Simulation summary

Formula  Space group  Case  Method  Remark  Result
scheelite-type LiBiF4  -  (101) slab, 14.3 Å thin film  r2SCAN+D4  -  CBM depth below vacuum 1.53 eV
PdCu2Sn2  P-6m2  substitutional Pt on the Pd site, 1/6 substitution  DFT-LDA  doubtful: it includes the strain energy of another functional's geometry  substitutional energy 0.13 eV
TaPd3  P63/mmc  (10-11) slab, 13.2 Å thin film  GGA-PBEsol  -  work function 4.28 eV
HfSnO4  P2/c  (001) slab, 10.5 Å thin film  mTASK  -  ionization potential (IP) 6.83 eV
Ca3Pd9B2Sn  P-3m1  substitutional Cd on the Ca site (12-fold site), 1/6 substitution  LAK  -  DOS within ~0.4 eV of EF 0.325 states/eV per atom
AgSn4Sb5  I4/mmm  substitutional Ge on the Sn site (site 2 of 2), 1/20 substitution  HSEsol  doubtful: the cells may differ in a second way, such as a distortion that only some of them made, so their differences needn't come from the stated change  DOS within ~0.4 eV of EF 0.395 states/eV per atom
Ni4Hg3Ge  Fmmm  -  r2SCAN meta-GGA  -  volume per atom 14.6 A^3/atom
Sc4BiAsSe2  P2/m  neutral As vacancy, 32-atom cell  DFT-LDA  -  DOS within ~0.4 eV of EF 0.539 states/eV per atom
Cu2CdSnS3Se  Cm  substitutional Sb on the Sn site, 1/4 substitution  r2SCAN meta-GGA  -  substitutional energy 1.39 eV
Nb8AsP7  Cmm2  neutral As-on-Nb antisite (site 2 of 5), 32-atom cell, from the pure elements  OFR2  doubtful: it includes the strain energy of another functional's geometry  defect formation energy 4.49 eV
CsRbAg6Te3S  Cm  -  HSE06 hybrid DFT  -  Debye characteristic temperature from elastic data 102.3 K
V11Fe  Immm  (001) slab, 18.6 Å thin film  GGA-PBEsol  -  computed band gap 0.00 eV
La5Ga2  C2/c  (001) slab, 8.7 Å thin film  vdW-DF-cx  -  DOS within ~0.2 eV of EF 1.162 states/eV per atom
CuGe2As3  Imm2  (100) surface, 7.9 Å film  r2SCAN meta-GGA  -  surface energy per unit area 0.69 J/m2
MgBeHg8S4Se6  C2  -  SevenNet-0 (machine-learned potential)  -  shear modulus (VRH average) 12.28 GPa; VRH-averaged elastic modulus E 33.73 GPa; highest Gamma-point phonon wavenumber of the calculated cell 455.4 1/cm; ΔH_mix relative to MgHg4S2Se3 (Imm2) and BeHg4S2Se3 (Imm2) -4.840 meV/atom; Poisson's ratio (Voigt–Reuss–Hill average) 0.373; longitudinal acoustic velocity (polycrystalline average) 2.986 km s⁻¹
Sn3Ge3Si  Cm  neutral Sn vacancy (site 5 of 6), 42-atom cell, chemical potentials of the pure elements  HSE06 hybrid DFT  doubtful: it includes the strain energy of another functional's geometry  defect formation energy 2.20 eV
Mn3Rh2Pt  P-3m1  (10-10) slab, 11.1 Å thin film  r2SCAN meta-GGA  -  DOS within ~0.2 eV of EF 0.592 states/eV per atom; spin polarization near EF 46.89 %; max. atomic spin moment ms 4.334 Bohr magnetons
TiMoAl4  -  (001)-oriented slab, film thickness ca. 12 Å, Miller indices {001} in the underlying tetragonal lattice, Cu substitution at the outermost Ti positions  GGA-PBEsol  -  DOS within ~0.2 eV of EF 0.804 states/eV per atom
Au4In7Bi  P-43m  -  r2SCAN+rVV10  -  DOS within ~0.4 eV of EF 0.322 states/eV per atom
Ba2Hf3O8  C2/m  (110) slab, 5.7 Å thin film  TM  doubtful: it includes the strain energy of another functional's geometry  surface energy per unit area 1.01 J/m2
HgZn2Se3  Cc  (010) slab, 6.2 Å thin film  GGA-PBEsol  -  ionization potential (IP) 5.52 eV
Cu6InSn  P-6m2  (11-20) slab, 10.9 Å thin film  HSE06 hybrid DFT  doubtful: it includes the strain energy of another functional's geometry  surface energy per unit area 1.13 J/m2
ZrTi4VN6  P1  neutral Ti vacancy (site 3 of 4), cell size N_atoms = 36  vdW-DF-cx  -  DOS within ~0.4 eV of EF 0.406 states/eV per atom
Ti3CrN4  R-3m  neutral Ti antisite on the Cr site, 32-atom cell, chemical potentials of the pure elements  r2SCAN meta-GGA  -  defect formation energy -2.10 eV
ZrCu7Al5  Cm  neutral Zr-on-Al antisite (next to 5 Al, 8 Cu and 1 Zr), 26-atom cell, from the pure elements  r2SCAN meta-GGA  -  defect formation energy 0.89 eV
Nb2Pd  Fmmm  substitutional W on the Nb site, 1/18 substitution  r2SCAN meta-GGA  -  cell parameter a 3.595 Å; lattice parameter b 4.268 Å; lattice parameter c 13.05 Å; mean distance between the dopant and its 12 nearest neighbours 2.880 Å; relative change in volume per atom -0.497 %
La3Pt3Bi4  I-43d  -  rev-vdW-DF2  -  DOS within ~0.4 eV of EF 0.809 states/eV per atom
Cd2SnGeAs4  I-42m  (100) slab, 11.8 Å thin film  r2SCAN meta-GGA  -  mean nearest-neighbor separation 2.538 Å; separation of the film's two opposite outermost atomic planes 11.93 Å; closest atom–atom distance 2.464 Å
Li2WO4-IV  C2/c  (100) slab, 9.8 Å thin film  DFT-LDA  -  CBM depth below vacuum 2.41 eV
Hf3Zr4TiN8  R-3m  substitutional Se on the N site (next to 3 Hf and 3 Zr), 1/16 substitution  HSE06 hybrid DFT  -  substitutional energy 5.05 eV
Hf3ZnO  Cmcm  substitutional Ni on the Zn site, 1/6 substitution  GGA-PBEsol  -  DOS within ~0.4 eV of EF 0.640 states/eV per atom
mitrofanovite Pt3Te4  -  substitutional Ir on the Pt site (next to 3 Pt and 3 Te), 1/12 substitution  MS-B86bl  doubtful: it includes the strain energy of another functional's geometry  substitutional energy 0.95 eV